First-principles data

With RPBE-D3//r2SCAN+rVV10, we obtain for SiCl2 adsorbed on amorphous SiO2 with 4.1 OH per nm² (coverage 0.69 per nm², reacted: its Si on 1 O and 1 Si, inserted into a surface bond, and in the surface 1 Si-O bond opened) (remark: the same calculation in r2SCAN+rVV10 missed its lab check; one small patch, and a learned potential made the glass; the surface is metastable, as it has a lower form; other products may be lower) a reactive adsorption energy from the gas (negative if exothermic) of -1.70 eV.
Calculations on SiMe3Cl adsorbed on Ir(111), with a quarter layer of O in fcc hollows (2×2) (coverage 0.98 per nm², reacted: split into SiC3H9 (on O) and Cl (on Ir), 1 Si-Cl bond opened) with vdW-DF2 (remark: not checked against measurements; other products may be lower) yield a reactive adsorption energy from the gas (negative if exothermic) of -1.05 eV.
With r2SCAN+rVV10, we obtain for SOCl2 adsorbed on the bare (111) facet of Cu (coverage 1.14 per nm², reacted: split into SO (on Cu) and 2 × Cl (on Cu), 2 S-Cl bonds opened) (remark: this method missed its lab check) a reactive adsorption energy from the gas (negative if exothermic) of -4.45 eV.
With r2SCAN+rVV10, we obtain for SiMe3Cl adsorbed on bare rutile TiO2(110) (coverage 0.87 per nm², reacted: split into SiC3H9 (on O) and Cl (on Ti), 1 Si-Cl bond opened) (remark: not checked against measurements; depends on the slab's thickness; other products may be lower) a reactive adsorption energy from the gas (negative if exothermic) of -1.74 eV.
With RPBE-D3//r2SCAN+rVV10, we obtain for ZnEt2 adsorbed on Ge(100)-(2×1), with one OH and one H on each dimer, and every OH on the same side of the row (coverage 0.78 per nm², reacted: split into ZnC2H6O (with OH from the surface, on O) and C2H5 (on Ge), 1 Zn-C bond opened) (remark: not checked against measurements; other products may be lower) a reactive adsorption energy from the gas (negative if exothermic) of -1.26 eV.
Calculations on SiMe3(OH) adsorbed on bare cubic TaN(100), distorted (coverage 0.65 per nm², reacted: split into SiC3H9 (on N) and OH (on Ta), 1 Si-O bond opened) with r2SCAN+rVV10 (remark: this method missed its lab check; the thin slab distorts; the surface is metastable, as it has a lower form; other products may be lower) yield a reactive adsorption energy from the gas (negative if exothermic) of -1.63 eV.
With r2SCAN+rVV10, we obtain for BuPO3H2 adsorbed on Si0.5Ge0.5(100)-(2×1), with one H on each dimer atom (coverage 0.41 per nm², reacted: split into C4H10PO3 (on Si) and H (on Ge), 1 O-H bond opened) (remark: not checked against measurements; one random arrangement of the alloy; other products may be lower) a reactive adsorption energy from the gas (negative if exothermic) of -1.17 eV.
With ωB97M-V//r2SCAN+rVV10, we obtain for HCHO adsorbed on Si(100)-(2×1), with one H on each dimer atom (coverage 0.85 per nm², reacted: CH3O (with H from the surface, on Si)) (remark: not checked against measurements; other products may be lower) a reactive adsorption energy from the gas (negative if exothermic) of -2.03 eV.
Calculations on HCl adsorbed on the bare (10-10) facet of Ru (coverage 1.09 per nm², reacted: split into Cl (on Ru) and H (on Ru), 1 Cl-H bond opened) with vdW-DF2 (remark: the same calculation in r2SCAN+rVV10 missed its lab check) yield a reactive adsorption energy from the gas (negative if exothermic) of -1.86 eV.
With RPBE-D3//r2SCAN+rVV10, we obtain for Hf(NEtMe)4 adsorbed on hydroxylated monoclinic ZrO2(-111), with 4.5 bridging OH per nm² (coverage 0.75 per nm², reacted: HfC12H33N4 (with H from the surface, on O and Zr)) (remark: not checked against measurements; other products may be lower) a reactive adsorption energy from the gas (negative if exothermic) of -2.26 eV.
With r2SCAN+rVV10, we obtain for the GaCl3/β-Ga2O3(010) adsorption system, bare surface (coverage 0.73 per nm², reacted: split into GaCl2 (on Ga and O) and Cl (on Ga), 1 Ga-Cl bond opened) (remark: not checked against measurements; counts from the monomer, though the vapour can be largely dimers; the surface is metastable, as it has a lower form; other products may be lower) a reactive adsorption energy from the gas (negative if exothermic) of -3.92 eV.
Calculations on InMe3 adsorbed on fluorinated bixbyite In2O3(111), with 3.4 bridging F per nm² (coverage 0.56 per nm², reacted: split into InC2H6 (on F and O) and CH3 (on O), 1 In-C bond opened) with r2SCAN+rVV10 (remark: not checked against measurements; electrons probably enter the slab's conduction band, so it's sensitive to the cell and method; other products may be lower) yield a reactive adsorption energy from the gas (negative if exothermic) of -1.80 eV.
With HSE06-D3//r2SCAN+rVV10, we obtain for HfCp2Me2 adsorbed on β-Si3N4(0001) with 6.0 F and 6.0 NH per nm² (coverage 0.67 per nm², reacted: split into HfC11H13F (with F from the surface, unbound) and CH3 (on Si), 1 Hf-C bond opened) (remark: not checked against measurements; other products may be lower) a reactive adsorption energy from the gas (negative if exothermic) of -1.61 eV.
Calculations on ClF3 adsorbed on the bare (0001) facet of Co (coverage 1.19 per nm², reacted: split into Cl (on Co) and 3 × F (on Co), 3 Cl-F bonds opened) with rev-vdW-DF2 (remark: the same calculation in r2SCAN+rVV10 missed its lab check) yield a reactive adsorption energy from the gas (negative if exothermic) of -9.43 eV.
With ωB97M-V//r2SCAN+rVV10, we obtain for hexafluorobutadiene adsorbed on bare AlN(10-10) (coverage 1.08 per nm², reacted: split into 3 × F (on Al) and C4F3 (on Al and N), 3 C-F bonds opened) (remark: not checked against measurements; other products may be lower) a reactive adsorption energy from the gas (negative if exothermic) of -9.59 eV.
Calculations on AlCl3 adsorbed on GaN(10-10), with one F on each top Ga and one H on each top N (coverage 1.01 per nm², reacted: split into AlFCl2 (with F from the surface, on F) and Cl (on Ga), 1 Al-Cl bond opened) with ωB97M-V//r2SCAN+rVV10 (remark: not checked against measurements; counts from the monomer, though the vapour can be largely dimers; other products may be lower) yield a reactive adsorption energy from the gas (negative if exothermic) of -2.41 eV.
Calculations on HBr adsorbed on bare Mo(110) (coverage 0.89 per nm², reacted: split into Br (on Mo) and H (on Mo), 1 Br-H bond opened) with rev-vdW-DF2 (remark: the same calculation in r2SCAN+rVV10 missed its lab check; other products may be lower) yield a reactive adsorption energy from the gas (negative if exothermic) of -3.08 eV.
Calculations on ZrCl4 on the unpassivated, Ti-terminated (111) surface of TiN (coverage 1.08 per nm², reacted: split into ZrCl2 (on Ti) and 2 × Cl (on Ti), 2 Zr-Cl bonds opened) with vdW-DF2 (remark: the same calculation in r2SCAN+rVV10 missed its lab check; other products may be lower) yield a reactive adsorption energy from the gas (negative if exothermic) of -4.50 eV.
With RPBE-D3//r2SCAN+rVV10, we obtain for SiH4 adsorbed on the clean m-HfO2(001) surface (coverage 0.95 per nm², reacted: split into SiH3 (on Hf and O) and H (on Hf), 1 Si-H bond opened) (remark: not checked against measurements; the surface is metastable, as it has a lower form; other products may be lower) a reactive adsorption energy from the gas (negative if exothermic) of -1.33 eV.
With r2SCAN+rVV10, we obtain for F2 on rutile-phase SnO2(110) bearing 4.7 singly coordinated OH and 4.7 bridging OH per nm² (coverage 0.78 per nm², reacted: split into OHF (with OH from the surface, unbound) and F (on Sn), 1 F-F bond opened) (remark: not checked against measurements; depends on the slab's thickness; other products may be lower) a reactive adsorption energy from the gas (negative if exothermic) of -2.11 eV.
Calculations on SiMe3(NHSiMe3) adsorbed on bare Pt(111) (coverage 0.94 per nm², reacted: split into Si2C5H16N (on Pt) and CH3 (on Pt), 1 Si-C bond opened) with r2SCAN+rVV10 (remark: this method missed its lab check; other products may be lower) yield a reactive adsorption energy from the gas (negative if exothermic) of -2.51 eV.
Calculations on Me3SiCl on pristine MgO(100) (coverage 0.71 per nm², reacted: split into SiC3H9 (on O) and Cl (on Mg), 1 Si-Cl bond opened) with r2SCAN+rVV10 (remark: not checked against measurements; other products may be lower) yield a reactive adsorption energy from the gas (negative if exothermic) of -0.95 eV.
Calculations on fluorinated wz-ZnO(10-10) (11.9 F/nm²) with adsorbed HfCl4 (coverage 0.75 per nm², reacted: split into HfCl3 (on F, O and Zn) and Cl (on Zn), 1 Hf-Cl bond opened) with RPBE-D3//r2SCAN+rVV10 (remark: not checked against measurements; the surface is metastable, as it has a lower form; other products may be lower) yield a reactive adsorption energy from the gas (negative if exothermic) of -1.62 eV.
Calculations on EtSH adsorbed on W(110), with half a layer of O in threefold hollows (2×1) (coverage 0.88 per nm², reacted: split into C2H5S (on W) and H (on W), 1 S-H bond opened) with vdW-DF2 (remark: not checked against measurements; other products may be lower) yield a reactive adsorption energy from the gas (negative if exothermic) of -1.56 eV.